HSE06 (partly with r2SCAN force constants) + T-matrix and Boltzmann transport gives Mo substituting for B in zinc blende BP (neutral, 1 unpaired electron, 1e20 defects/cm³) (remark: the same calculation in r2SCAN missed its lab check; leaves out scattering by the defect's spin or reorientation; rough, as its electronic state depends on the k-points; the force constants are rough) a reduction in lattice thermal conductivity at 300 K of 74 % and an increase in thermal resistivity at 300 K of 5.3 m K/kW.
HSE06 (partly with r2SCAN force constants) + T-matrix and Boltzmann transport predicts that vanadium substituting for Zn in Ga1 In1 O4 Zn1 (space group R3m, #160) (ordered model, charge +1, 2 unpaired electrons, no free-carrier scattering, 1e20 defects/cm³, averaged over directions) (remark: the same calculation in r2SCAN missed its lab check on dopants that give free carriers; the defect's scattering is probably a little low; leaves out scattering by the defect's spin or reorientation; the real, disordered material conducts heat much less well; probably a little high, from the phonon mesh) has a reduction in lattice thermal conductivity at 300 K of 4.8 % and an increase in thermal resistivity at 300 K of 2.0 m K/kW.
r2SCAN + T-matrix and Boltzmann transport gives an interstitial Cu atom in Al1 Sb1 (space group F4̄3m, #216) (charge +1, no free-carrier scattering, 1e20 defects/cm³) (remark: this method missed its lab check on dopants that give free carriers; the defect's scattering is probably a little low) a reduction in lattice thermal conductivity at 300 K of 52 % and an increase in thermal resistivity at 300 K of 17 m K/kW.
PBEsol (partly with r2SCAN force constants) + T-matrix and Boltzmann transport predicts that Ag on Si's site in 4H-SiC (space group P63mc) (4H polytype, hexagonal (h) Si site, charge -1, 2 unpaired electrons, no free-carrier scattering, 1e20 defects/cm³, averaged over directions) (remark: the same calculation in r2SCAN missed its lab check on dopants that give free carriers; the defect's scattering is probably a little low; leaves out scattering by the defect's spin or reorientation; may not be converged in the phonon mesh; rough, as its electronic state depends on the k-points; the force constants are rough; sensitive to a small gap between the defect's levels) has a reduction in lattice thermal conductivity at 300 K of 74 % and an increase in thermal resistivity at 300 K of 6.6 m K/kW.
PBEsol (partly with r2SCAN force constants) + T-matrix and Boltzmann transport gives an interstitial C atom in zinc blende GaAs (space group F4̄3m, #216) (neutral, 2 unpaired electrons, 1e20 defects/cm³) (remark: the same calculation in r2SCAN missed its lab check; leaves out scattering by the defect's spin or reorientation; from a small supercell, whose images affect the defect strongly) a reduction in lattice thermal conductivity at 300 K of 42 % and an increase in thermal resistivity at 300 K of 20 m K/kW.
HSE06 (partly with r2SCAN force constants) + T-matrix and Boltzmann transport predicts that H substituting for O in baddeleyite (ZrO₂) (threefold O site, charge +1, no free-carrier scattering, 1e20 defects/cm³, averaged over directions) (remark: the same calculation in r2SCAN missed its lab check on dopants that give free carriers; the defect's scattering is probably a little low; the host's anharmonic force constants fit less well than usual) has a reduction in lattice thermal conductivity at 300 K of 5.8 % and an increase in thermal resistivity at 300 K of 5.8 m K/kW.
HSE06 (partly with r2SCAN force constants) + T-matrix and Boltzmann transport gives In substituting for Zn in cubic ZnSe (charge +1, no free-carrier scattering, 1e20 defects/cm³) (remark: the same calculation in r2SCAN missed its lab check on dopants that give free carriers; the defect's scattering is probably a little low) a reduction in lattice thermal conductivity at 300 K of 13 % and an increase in thermal resistivity at 300 K of 8.2 m K/kW.
r2SCAN + T-matrix and Boltzmann transport gives an interstitial P atom in cubic BAs (charge +1, no free-carrier scattering, 1e20 defects/cm³) (remark: this method missed its lab check on dopants that give free carriers) a reduction in lattice thermal conductivity at 300 K of 94 % and an increase in thermal resistivity at 300 K of 11 m K/kW.
r2SCAN + T-matrix and Boltzmann transport gives Rh substituting for Ge in zinc blende GeSi (ordered model, neutral, 1 unpaired electron, 1e20 defects/cm³) (remark: this method missed its lab check; leaves out scattering by the defect's spin or reorientation; rough, as its electronic state depends on the k-points; the real, disordered material conducts heat much less well) a reduction in lattice thermal conductivity at 300 K of 75 % and an increase in thermal resistivity at 300 K of 24 m K/kW.
HSE06 (partly with r2SCAN force constants) + T-matrix and Boltzmann transport predicts that Co substituting for In in ZB InAs (charge -1, 3 unpaired electrons, no free-carrier scattering, 1e20 defects/cm³) (remark: the same calculation in r2SCAN missed its lab check on dopants that give free carriers; the defect's scattering is probably a little low; leaves out scattering by the defect's spin or reorientation) has a reduction in lattice thermal conductivity at 300 K of 21 % and an increase in thermal resistivity at 300 K of 9.7 m K/kW.
PBEsol (partly with r2SCAN force constants) + T-matrix and Boltzmann transport predicts that Co substituting for Ga in wurtzite GaN (charge +2, no free-carrier scattering, 1e20 defects/cm³, averaged over directions) (remark: the same calculation in r2SCAN missed its lab check on dopants that give free carriers; the defect's scattering is probably a little low; the change in the bonds probably reaches beyond the atoms calculated; from a small supercell, whose images affect the defect strongly) has a reduction in lattice thermal conductivity at 300 K of 33 % and an increase in thermal resistivity at 300 K of 2.2 m K/kW.
r2SCAN + T-matrix and Boltzmann transport gives Co substituting for Zn in wurtzite ZnO (neutral, 3 unpaired electrons, 1e20 defects/cm³, averaged over directions) (remark: this method missed its lab check; leaves out scattering by the defect's spin or reorientation; the change in the bonds probably reaches beyond the atoms calculated) a reduction in lattice thermal conductivity at 300 K of 0.85 % and an increase in thermal resistivity at 300 K of 0.18 m K/kW.